{"compound": "Cr2NiAu", "space_group": "P4/mmm", "method": "SCAN+rVV10", "net spin moment [μB per atom]": 0.16}
{"compound": "AgCu2MnSe4", "space_group": "Fmm2", "method": "OFR2", "net spin moment [μB per atom]": 0.27}